First-principles data

[r2SCAN meta-GGA] Mg2CoZn (space group Imm2): cobalt 3d density of states at the Fermi energy per eV per cobalt atom = 0.49, zinc 3d density of states at the Fermi energy per eV per zinc atom = 0.006